According to r²SCAN+rVV10, Mg/Sn co-substituted AlN in the layered hexagonal phase, kept flat, with cation-site fractions of 16.7% and 16.7%, respectively (fully relaxed Al₃₂Mg₈Sn₈N₄₈ supercell, one special quasi-random structure) has a volume per cation site of 21.59 Å³ and a c/a ratio of 1.273.
At the HSE06 (partly with r²SCAN force constants) + T-matrix level, the point defect Hf_Mg in rock-salt MgO (net charge: +1, unpaired electrons: 1) (remark: not checked against measurements; the defect's scattering is probably a little low; a charged defect's resonance can depend on the cell's size; leaves out scattering by the defect's spin or reorientation) shows a lowest resonant phonon-scattering frequency (sharp or broad, from the scattering phase shifts) of 3.8 THz.
At the PBEsol on r²SCAN geometries level, a lattice In atom given an initial recoil energy in indium phosphide (InP) (F4̄3m) (E_recoil = 14.3 eV, single run, T = 0 K, N = 144 atoms, CN = 4 (P), PKA direction [0.34 0.92 -1], 49° off the PKA→P bond vector, impact parameter b = 1.0 Å to In 4.0 Å ahead) (remark: not checked against measurements) shows a potential energy over the perfect crystal's (at the trajectory's highest frame) of 9.86 eV.
At the rev-vdW-DF2 level, Pt(CH₃)₂(CO)₂ adsorbed on Si-terminated PtSi(011) (axes b < a < c) with 5.7 I per nm² adsorbed beforehand (surface cell area 1.58 nm²) (remark: this method missed its lab check on clean surfaces; the surface itself rearranges) shows an adsorption energy (negative if bound) of -0.43 eV.
At the hybrid DFT (HSE06) level, the (Cd_Ga + Fe_Ga) complex in hexagonal GaN (charge 0, spin 2, about C1 symmetry, nucleus: Ga with 4 N at 1.93 to 1.95 Å, 3.23 Å from the atom with the most spin) (remark: the isotropic part lacks core polarization) shows a principal ⁶⁹Ga hyperfine value (smallest in size) of 20.0 MHz, a principal ⁶⁹Ga hyperfine value (middle in size) of 20.7 MHz and a principal ⁶⁹Ga hyperfine value (largest in size) of 25.9 MHz.
According to DD-PBE0, interstitial F in amorphous In-Ga-Zn oxide (In:Ga:Zn = 4:2:3) (remark: a learned potential made the glass; not checked against measurements; a lower hop is often missed; one hop doesn't show how mobile it is) has a standard deviation over sites of the lowest single-hop barrier (charge -1, F moves to another place) of 0.59 eV.
According to RPBE on rescaled r²SCAN geometries, a freestanding 2.15-nm-diameter nanowire oriented along the [111] direction of intermetallic Al₃Sc (Pm3̄m) (151 atoms/cell, cell formula Al₁₁₃Sc₃₈) (remark: not checked against measurements) has an excess energy over the bulk crystal (0 K, surplus atoms referred to Sc metal) of 0.278 eV/atom and an excess energy per nominal surface area (0 K, surplus atoms referred to Sc metal) of 1.37 J/m².
According to PBE0-D3(BJ)/SMD//B3LYP-D4, HF/H₃O⁺-mediated cleavage of the Mo–N bond in aqueous solution (oxidised molybdenum nitride surface modelled as a MoO₂(OH)-NHMoO₂OH cluster) (3 additional explicit water molecules, 1 M preassociated etchant, incoming ligand binds to the metal first) (remark: this method missed its lab check; includes the metal's uptake of water; the metal may hold too few waters; forms with a further bridge, which can be much lower, were left out) has a Gibbs energy of the reactant complex relative to the separated reactants (25 °C) of 15.6 kJ/mol, a Gibbs energy of the first transition state relative to the separated reactants (Mo-F forms and H transfer, 25 °C) of 27.7 kJ/mol, a Gibbs energy of the intermediate relative to the separated reactants (with the bond whole and a new group other than water on the metal, 25 °C) of -17.2 kJ/mol, a Gibbs energy of the second transition state relative to the separated reactants (Mo-N breaks, 25 °C) of 11.5 kJ/mol and a Gibbs energy of the product complex relative to the separated reactants (25 °C) of -72.5 kJ/mol.
According to ωB97M-V with measured sublimation enthalpies, the reaction of Mo(CO)₆ gas with 3 H₂O gas to form solid molybdenum, 3 CO₂(g), 3 CO(g) and 3 H₂(g) (remark: this method missed its lab check) has a reaction enthalpy at 298 K of 0.93 eV.
According to DFT (r2SCAN), an In atom (bonded to 5 O; to 6 O without the defect; 2.12 Å from the defect) at an O vacancy (charge 0; the missing O was bonded to 4 In; nearest metals In at 2.0 Å, In at 2.1 Å, In at 2.2 Å, In at 2.6 Å and Ga at 3.5 Å) in amorphous indium gallium zinc oxide with an atomic ratio of In:Ga:Zn = 3:1:2 (remark: such values missed their lab check, which had only other elements; a learned potential made the glass; includes a lasting rearrangement of the glass) has a quadrupole coupling C_Q of ¹¹⁵In of 219 MHz and a field-gradient asymmetry η of 0.63.
According to PBEsol (partly with r²SCAN force constants) + T-matrix, the point defect Be_Ga in monoclinic Ga₂O₃ (fourfold-coordinated (tetrahedral) Ga site, net charge +1) (remark: not checked against measurements; the defect's scattering is probably a little low; a charged defect's resonance can depend on the cell's size) has a lowest resonant phonon-scattering frequency (sharp or broad, from the scattering phase shifts) of 2.8 THz.
According to binary-encounter-Bethe (BEB) theory on G0W0 levels//ωB97X-D3(BJ), gaseous SeCl (name: selenium monochloride) (remark: not checked against measurements) has a total electron-impact ionization cross section at 70 eV of 7.79 Å², a total electron-impact ionization cross section at 100 eV of 7.27 Å², a total electron-impact ionization cross section at 200 eV of 5.42 Å², a total electron-impact ionization cross section at 500 eV of 3.02 Å² and a total electron-impact ionization cross section at 1000 eV of 1.79 Å².
At the HSE06 on r²SCAN geometries level, an O atom (bonded to 2 Ga and 1 Zn; 3.82 Å from the defect) at an O vacancy holding two H (charge +2; as one H on metal and a hydroxyl; the missing O was bonded to 2 Ga and 1 Zn; nearest metals Ga at 1.7 Å, Zn at 2.0 Å, Ga at 2.5 Å, Zn at 2.9 Å and Ga at 3.1 Å) in amorphous Ga-Zn-O with Ga:Zn = 2:1 (remark: such values missed their lab check; a learned potential made the glass; includes a lasting rearrangement of the glass) shows a quadrupole coupling C_Q of ¹⁷O of 3.47 MHz.
At the hybrid DFT (HSE06) level, Ga_Al near the Al₂O₃/GaN(0001) interface (1.7 Å into the amorphous Al2O3 from interface 1, the Ga face, (0001), of GaN against Al2O3, at a site bonded to 5 O, Fermi level at the VBM of GaN, against α-Ga and fcc Al) (remark: one site in one model; includes a wider rearrangement of the stack; a hybrid's energy for a metal is a doubtful reference; not checked against measurements) shows a formation energy (charge 0) of 2.45 eV.
According to transition-state theory on HSE06-D3(BJ)//r²SCAN+rVV10, the etch step (*Ge)2(*GeH)GeH + H2O(g) + H2O(g) → (*Ge)2GeH(OH) + *GeH2 + H2O(g) (H2O breaking the Ge-Ge dimer bond, with a second H2O as the proton's relay) on Ge(100)-(2×1), with one H on each dimer atom (1.28 nm² cell) (remark: r2SCAN+rVV10 missed its lab check on barriers) has a log10 of the rate constant of crossing the barrier in s⁻¹ (from the adsorbed state, 25 °C) of -9.9, a log10 of the rate constant of crossing the barrier in s⁻¹ (from the adsorbed state, 250 °C) of -1.0 and a log10 of the rate constant of crossing the barrier in s⁻¹ (from the adsorbed state, 600 °C) of 3.6.
At the level of a mean-field microkinetic model on optB88-vdW//rev-vdW-DF2 (worse than guessing on published processes), thermal ALD of MoSi2 on Si-terminated hexagonal MoSi2(10-11) from Mo(N(CH3)2)4, then SiH2I2 (doses: 10 Pa for 2 s then 100 Pa for 10 s, with 5 s purges) (remark: this model missed its lab check; growth from the precursor alone may be false; the model has no sink for the precursor's carbon, so any that stays limits growth; saturation is unsure, as dense layers rebuild the surface; unlimited, CVD-like growth from an endless supply of gas, off the film's composition, with solid MoC favoured) shows a net Mo growth per cycle (100 °C) of 10 atoms/nm² and a net Si growth per cycle (100 °C) of 0.00 atoms/nm².
According to LAK on r²SCAN geometries, an O atom (bonded to 1 In, 1 Ga and 2 Zn; to 1 In, 1 Ga and 1 Zn without the defect; 3.17 Å from the defect) at an O vacancy holding two H (charge +2; as one H on metal and a hydroxyl; the missing O was bonded to 2 In and 1 Ga; nearest metals Ga at 1.7 Å, In at 2.3 Å, In at 2.9 Å, In at 3.3 Å and Zn at 3.4 Å) in amorphous indium gallium zinc oxide with an atomic ratio of In:Ga:Zn = 3:1:1 (remark: such values missed their lab check; a learned potential made the glass; includes a lasting rearrangement of the glass) has a quadrupole coupling C_Q of ¹⁷O of -4.00 MHz.
According to DD-PBE0 on HSE06 geometries, the (Al_B + Si_B) complex in hexagonal BN (at the measured lattice, charge 0, spin 1/2, about C1 symmetry, nucleus: B with 3 N at 1.43 to 1.46 Å, 2.62 Å from the atom with the most spin) has an isotropic ¹¹B hyperfine coupling a of -1.60 MHz, an axial ¹¹B hyperfine coupling b (A∥ = a + 2b) of 0.61 MHz, a quadrupole coupling eQVzz/h of ¹¹B of 3.72 MHz and a net spin on the atom (in its Voronoi cell) of 0.004 electrons.
At the DFT (r2SCAN) level, the (Al_Si + N_Si) complex in diamond cubic Si (charge -1, Cs symmetry, atom: the defect's Al, with 1 N and 3 Si as neighbours) shows a single-atom (Einstein) wavenumber (stiffest axis, with all other atoms held) of 368 cm-1, a single-atom (Einstein) wavenumber (middle axis, with all other atoms held) of 314 cm-1 and a single-atom (Einstein) wavenumber (softest axis, with all other atoms held) of 312 cm-1.
According to PBEsol ΔSCF on r²SCAN+rVV10 geometries, an N atom (in C9H17N2Zr; bonded to 2 C and Zr; N-C 1.44 to 1.46 Å, N-Zr 2.05 Å) of reacted ZrCp(NMe2)3 (split into C9H17N2Zr (on O) and C2H6N (on Si)) on dried amorphous SiO2, with strained, exposed Si and 1.4 free OH per nm² (coverage 0.69 per nm²) (remark: not checked against measurements; one small patch, and a learned potential made the glass; the surface is metastable, as it has a lower form; other products may be lower) has a core-level N 1s binding-energy shift (relative to N bonded to 2 C and Zr in gaseous ZrCp(NMe2)3, a mean over 3 such atoms) of 0.41 eV.
At the r²SCAN on r²SCAN+rVV10 geometries level, nitrogen-doped γ-InSe, R3m, with N substituting for 6.25% of the Se atoms (1.1×10²¹ /cm³) (bulk layered crystal, periodic array of neutral dopants, site bound to 3 In within the top half of its layer (z axis), at the pristine r2SCAN+rVV10 lattice, dopant on a 3m site, spin-orbit coupling not included) (remark: not checked against measurements; another form is close in energy, and other methods may prefer it; its carriers are neither clearly free nor bound) shows a shift on doping of the lowest level into which the conduction band edge splits (majority spin) of -0.221 eV, a spectral weight of the lowest level into which the conduction band edge splits (majority spin) of 84 %, a shift on doping of the second-lowest level into which the conduction band edge splits (majority spin) of 0.609 eV and a spectral weight of the second-lowest level into which the conduction band edge splits (majority spin) of 9 %.
At the RPBE//rev-vdW-DF2 level, SiH₃CH₃* dissociating to SiH₂CH₃* + H* on Co/Si-terminated CoSi(100) at 2.6 acac/nm² (1.56 nm² cell, acac: acetylacetonate) (remark: the top lies below the separated reactants or products) shows a reverse activation barrier from the separately adsorbed products of -0.46 eV.
According to BEEF-vdW + harmonic transition-state theory on rescaled rev-vdW-DF2 geometries and vibrations, inward hopping of N atoms at the NiSi(010) surface with Ni/Si termination (b < a < c, 1.7 × 10¹⁴ cm⁻² N, initial state the most stable surface site, final state the most stable site up to 2.15 Å deep) (remark: not checked against measurements; a whole plane shifted sideways, so it may depend on the slab's size) has a log10 of the rate constant in s⁻¹ (200 °C) of -9.5, a log10 of the rate constant in s⁻¹ (300 °C) of -5.6 and a log10 of the rate constant in s⁻¹ (400 °C) of -2.8.
At the hybrid DFT (HSE06) level, a Si atom (bonded to 4 N at 1.65 to 1.80 Å; 2.8 Å from the defect's centre; 3.4 Å into the amorphous Si3N4 from the interface) at interstitial O (charge -2; 3.2 Å into the amorphous Si3N4 from the interface) in a stack of SiO₂ with an underlying Si₃N₄ layer (remark: one small model of the interface; not converged with the cell's size) shows an intrinsic-atomic-orbital (IAO) charge of Si (ground state) of 1.45 e.